## lone cobalt adatom on a pseudomorphic Mo monolayer film on Ta(110)
r2SCAN+rVV10 results
remark: the added element's arrangement is assumed
distance to the nearest Mo atom (at the easiest hop's saddle): 2.36 Å
height above the clean surface's outermost atom (at the easiest hop's saddle): 1.75 Å
Bader charge (at the easiest hop's saddle): -0.24 e
magnitude of its Hirshfeld spin moment (at the easiest hop's saddle): 1.96 μB

## the aqueous reaction H2O + SiH(GeH3)(SiH3)2 → SiH(OH)(GeH3)(SiH3) + SiH4, undissociated molecules at 1 mol/L in pure water, no explicit solvent
PBE0-D3(BJ)/SMD//B3LYP-D4 results
remark: checked against only a few measurements
Gibbs energy of reaction at 25 °C: -40.5 kJ/mol

## AlCl3 adsorbed on bare AlN(10-10), coverage 1.08 per nm², reacted: split into AlCl2 (on Al and N) and Cl (on Al), 1 Al-Cl bond opened
ωB97M-V//r2SCAN+rVV10 results
remark: not checked against measurements; counts from the monomer, though the vapour can be largely dimers; other products may be lower
reactive adsorption energy from the gas (negative if exothermic): -4.49 eV

## clean Cu(111) surface, RuO4 adsorbed on a full inhibitor layer of 2,2,6,6-tetramethyl-3,5-heptanedione (enol) (bound by Hthd → C11H19O2* + ½ H2; 1.3 per nm²), less one molecule per cell,, cell footprint 1.48 nm², gas pressure set to 10 Pa
transition-state theory on r2SCAN+rVV10 results
remark: not checked against measurements; a better pose may have been missed; the inhibitors move aside, over an unknown barrier; with estimated vibrations
log10 of the equilibrium fractional coverage by the intact molecule, ignoring reactions (250 °C): 0.0

## single Sb atom on freestanding pristine monolayer 1T-PtS2, at the transition state for crossing the sheet
r2SCAN+rVV10 results
deformation energy of the sheet: 7.32 eV

## the gas-phase dissociative electron attachment e⁻ + NCl2Br → NClBr⁻ (as loosely held pieces) + Cl
B2GP-PLYP-D3(BJ)//ωB97X-D3(BJ) results
remark: not checked against measurements
thermochemical threshold energy at 0 K: -0.83 eV

## initially bare Al(100), after adsorbing 9.4 O per nm², reaction H2O(g) → O(surface) + H2(g), 1.27 nm² cell
r2SCAN+rVV10 results
remark: this method missed its lab check; a rebuilt layer, which a real surface needn't reach
mean reaction energy (from zero up to this coverage): -2.46 eV

## aqueous cleavage of the Si-O bond of Si(OH)2-O in the ring Si(OH)2O(Si(OH)2O) (a cluster model of strained SiO2) by water (helped by H3PO4), associative pathway, 3 additional explicit waters, etchant concentration 1 mol/L
PBE0-D3(BJ)/SMD//B3LYP-D4 results
remark: this method missed its lab check; the change with temperature is unreliable
log10 of the Eyring rate per bond in s⁻¹ (80 °C, 1 mol/L of etchant): 7.5
log10 of the Eyring rate per bond in s⁻¹ (160 °C, 1 mol/L of etchant): 6.3

## reaction Al(EtCp)I2* → Al(EtCp)I* + I* on Al/Co-terminated CoAl(110)
harmonic transition-state theory on RPBE//rev-vdW-DF2 results
remark: the barrier may be far too high, as the path may not begin at the reactant's lowest pose
log10 of the backward rate constant in s⁻¹ (300 °C, per site at unit coverages): 1.9
log10 of the reaction probability per collision from the gas (300 °C): -0.3

## clean Mo(110) surface, C6H6 adsorbed, cell footprint 1.12 nm², gas pressure set to 10 Pa
transition-state theory on r2SCAN+rVV10 results
log10 of the equilibrium fractional coverage by the intact molecule, ignoring reactions (250 °C): 0.0

## the gas-phase protolysis ZrF4 + CH3OH → Zr(CH3O)F3 + HF
PW6B95-D3(BJ)//ωB97X-D3(BJ) results
remark: the same calculation in ωB97M-V missed its lab check on transition metals' reaction enthalpies
reaction enthalpy at 298 K: 26.1 kJ/mol

## bare Ru(0001), reaction [C4H9S]* + Ru(tmm)(CO)3 → [C4H9S]Ru(tmm)(CO)2* + CO (Ru(tmm)(CO)3 = tricarbonyl(trimethylenemethane)ruthenium) at a full inhibitor layer of butanethiol (bound by BuSH → C4H9S* + ½ H2; 5.7 per nm²), 1.57 nm² cell
optB88-vdW//r2SCAN+rVV10 results
remark: not checked against measurements; from a constrained structure, not a true saddle
transition-state energy (relative to the separated reactants): 6.21 eV
activation barrier (from the adsorbed state): 6.72 eV

## O2 molecule at an interstitial site in amorphous InGaZnO with an In:Ga:Zn ratio of 2:3:1, void-adjacent site whose q = 0 configuration is triplet O2 with neither O metal-bound
HISS results
remark: a learned potential made the glass; not checked against measurements, and a related check on crystals missed; one site in one model
transition level below conduction band (0/-2): 0.92 eV
transition level below conduction band (0/-1): 1.01 eV
transition level below conduction band (-1/-2): 0.82 eV

## one H2O molecule on free-standing nanoporous graphene (a C10 unit of two fused rings removed, 8 edge atoms each passivated by one H), at the top of the permeation barrier
r2SCAN+rVV10 results
harmonic wavenumber of the guest with the sheet held still (7th highest mode): 125 cm-1

## ZrSiO4 (I4_1/amd), migration of the C interstitial, path: the lowest for long-range travel along one line, charge +4
r2SCAN meta-GGA results
remark: a rival form or path lies close; not checked against measurements
migration barrier at a hydrostatic volume change of -1.5%: 2.175 eV
migration barrier at a hydrostatic volume change of +1.5%: 2.136 eV
migration barrier at -2% biaxial strain in the (001) plane: 2.169 eV
migration barrier at +2% biaxial strain in the (001) plane: 2.143 eV
migration barrier at -1% strain under uniaxial stress along [100] in the most favourable orientation: 2.091 eV
migration barrier at +1% strain under uniaxial stress along [100] in the most favourable orientation: 2.079 eV

## 2L BN (parallel stacking, Ab Bc → Ab Ca sliding), at 2 GPa vertical pressure, sites listed from the bottom up, capitals for anions
rev-vdW-DF2 results
remark: not checked against measurements
lattice constant (fixed at the lone layer's): 2.509 Å
change in the electrostatic potential step (vacuum above minus below): -386.4 mV
switchable 2D polarization (half the magnitude of the change in the vertical dipole per area): 1.711 pC/m
2D elastic constant C11 of one layer: 290.0 N/m
2D elastic constant C12 of one layer: 63.8 N/m

## amorphous ternary oxide containing gallium and zinc in a mole ratio of 2 to 1, O atom (bonded to 4 Ga; 3.69 Å from the defect) at an O vacancy (charge +2; the missing O was bonded to 3 Ga; nearest metals Ga at 2.0 Å, Ga at 2.2 Å, Ga at 2.4 Å, Zn at 3.1 Å and Ga at 3.1 Å)
r2SCAN meta-GGA results
remark: such values missed their lab check; a learned potential made the glass
quadrupole coupling C_Q of ¹⁷O: 2.99 MHz
field-gradient asymmetry η: 0.12

## CH3C(ads) → CH2C(ads) + H(ads) on TiSi(210) (Si termination, b < c < a setting)
rev-vdW-DF2 results
remark: not checked against measurements
reaction energy (each species adsorbed separately): 0.32 eV

## InGaZnO4 quenched into the amorphous state at 270 K ps⁻¹, O atom (bonded to 2 In and 1 Ga; 3.07 Å from the defect) at an O vacancy holding two H (charge 0; as two H on metals; the missing O was bonded to 2 In and 1 Ga; nearest metals Ga at 1.8 Å, In at 2.3 Å, Zn at 2.8 Å, In at 2.9 Å and Zn at 3.5 Å)
r2SCAN meta-GGA results
remark: not checked against measurements; a learned potential made the glass; includes a lasting rearrangement of the glass; with the core hole its sign may differ
initial-state O 1s binding-energy shift (relative to its element's mean in the defect-free film): 0.06 eV
initial-state O 1s binding-energy shift (relative to the same atom without the defect): -0.04 eV

## Si2CN4 (Aea2), B_i defect
r2SCAN with HSE06 band edges results
remark: a lower state may be missing; an unsure finite-size correction; the host's gap may be too narrow
transition level above valence band (+3/+1): 1.02 eV
transition level below conduction band (+3/+1): 4.75 eV

## free-standing Hf0.5Zr0.5O2 slab (parent phase: polar orthorhombic Pca21, orientation: (001), cation layers: 4), spontaneous polarization along c, Hf/Zr/Hf/Zr plane sequence, 2 H2O/26 Å² adsorbed on each face, 1 H⁺/26 Å² shifted from the + face to the − face
one-shot HSE06 on r2SCAN+rVV10 orbitals and geometries results
remark: not checked against measurements
surface energy (mean of both faces, relative to the crystal and free H2O at 0 K): -0.10 J/m²
energy relative to the bulk monoclinic (P21/c) phase and free H2O at 0 K: 23.7 meV per cation
energy of the crystal that it was cut from relative to the bulk monoclinic (P21/c) phase: 66.7 meV per cation

## amorphous In-Ga-Zn oxide (In:Ga:Zn = 1:3:2), O atom (bonded to 1 In, 2 Ga and 1 Zn; 3.67 Å from the defect) at an O vacancy (charge +2; the missing O was bonded to 2 In, 1 Ga and 1 Zn; nearest metals In at 2.1 Å, Ga at 2.2 Å, Zn at 2.5 Å, Zn at 3.6 Å and In at 3.6 Å)
LAK on r2SCAN geometries results
remark: such values missed their lab check; a learned potential made the glass
quadrupole coupling C_Q of ¹⁷O: 2.41 MHz

## Al2O3, primary O recoil, structure: corundum, PKA coordination: 4 Al, cell: 190 atoms, temperature: 0 K, recoil angle to [10-10]: ~3°, angle from head-on to a bonded neighbor: 39°, impact parameter: 0.2 Å (O atom 2.9 Å ahead), recoil energy: 56.3 eV, one trajectory
RPBE on r2SCAN geometries results
remark: not checked against measurements
potential energy over the perfect crystal's (at the trajectory's highest frame): 39.39 eV

## acid dissociation [Ni(CH2N5)(H2O)5]⁺ ⇌ [Ni(CH2N5)(OH)(H2O)4] + H⁺ in water, ligand, in any protonation state: 5-aminotetrazolate
ωB97M-V/SMD//B3LYP-D4 with 12 explicit outer waters results
remark: this method missed its lab check; the method's mean absolute error on like measurements is 1.6 log units
pKa at 25 °C: 9.8
standard Gibbs energy of reaction at 25 °C: 56.1 kJ/mol

## In-doped 4H-SiC (P6₃mc, 1.0×10²¹ cm⁻³, 2.08% of Si sites substituted), charge-neutral periodic doping, hexagonal site bonded to 4 carbon atoms, cell fixed to the undoped r2SCAN lattice, dopant site symmetry 3m, no spin-orbit interaction
HSE06 on r2SCAN geometries results
remark: not checked against measurements; another form is close in energy, and other methods may prefer it; its carriers are neither clearly free nor bound
magnetic moment per dopant: 0.84 μB
magnetic moment on In: 0.05 μB
magnetic moment on In's neighbors: 0.21 μB

## Nd substituting for Hf at the 180° domain wall on (010) in ferroelectric orthorhombic (Pca2_1) Hf0.5Zr0.5O2, with tetragonal displacements inverted across the wall and no slip of the polar layers, giving local Pbca order, alternating cation planes normal to c, charge state -1, defect occupying (0, 0, 0) in reduced coordinates of the nonpolar parent, 53 Å² of wall per defect
LDA on r2SCAN+rVV10 geometries results
remark: not checked against measurements; uncorrected for its images' field, which can attract the wall
binding energy to the wall (positive if they attract): 0.057 eV
size of its energy difference between the two domains: 0.000 eV

## 3C-SiC (F-43m), Sn_C defect
HSE06 hybrid DFT results
remark: a charge may not be stable
highest stable charge: 3 e

## isolated K⁰–I⁰ atom pair, lowest-lying state found, measured from the free-atom dissociation limit
scalar-relativistic r2SCAN results
remark: not checked against measurements
interaction energy (2 Å apart): 4.058 eV
interaction energy (2.2 Å apart): 0.242 eV
interaction energy (2.4 Å apart): -1.856 eV
interaction energy (2.6 Å apart): -2.936 eV

## o-HfO2 (Pca2_1), Mg_i defect
r2SCAN with HSE06 band edges + a polaron self-interaction correction results
remark: the carriers may be the host's own; a lower state may be missing; a charge may not be stable; the host's gap may be too narrow; the carriers probably lie mostly on the host's atoms
transition level above valence band (+2/+1): 4.86 eV
transition level below conduction band (+2/+1): 1.22 eV
transition level above valence band (+1/0): 4.96 eV
transition level below conduction band (+1/0): 1.13 eV

## clean Rh(111) surface, surface Rh atom (bonded to H and 9 Rh; level with the adsorbate-free surface's top heavy atom; one of 3 alike) beside the adsorbed product of the step OH* → O* + H* (earlier: OH is adsorbed alone), at a coverage of 1.01/nm²
r2SCAN on r2SCAN+rVV10 geometries results
remark: the product may have lower forms
Bader charge of Rh (ground state): 0.01 e
Bader charge of Rh (with the core hole, counting its charge): -0.12 e
range of the initial-state Rh 3d5/2 shifts over the like atoms (highest less lowest): 0.10 eV

## aqueous oxidation of the Si-H bond of SiH(SiH3)2-H (a cluster model of silicon) by H2O2 with F⁻, multi-step oxidation pathway, 3 extra explicit waters, 1 mol L⁻¹ pre-associated etchant
LC-ωPBE-D3(BJ)/SMD//B3LYP-D4 results
remark: this method missed its lab check; the change with temperature is unreliable
log10 of the Eyring rate per bond in s⁻¹ (80 °C, 1 mol/L of preassociated etchant): -10.3

## gas-phase ion-pair formation e⁻ + GaMeEt → GaEt⁺ + CH3⁻ + e⁻
B2GP-PLYP-D3(BJ)//ωB97X-D3(BJ) results
remark: not checked against measurements
thermochemical threshold energy at 0 K: 8.82 eV